DFT results

Q: What does r²SCAN+rVV10 give for SiMe3(NMe2) adsorbed on β-Si3N4(0001) with 6.0 Si-H and 6.0 NH per nm² (0.67 intact molecules per nm²)?
A: The shortest adsorbate-surface H···H contact (non-bonded) is 2.11 Å and the largest change in Si–N bond distance upon adsorption is 0.018 Å.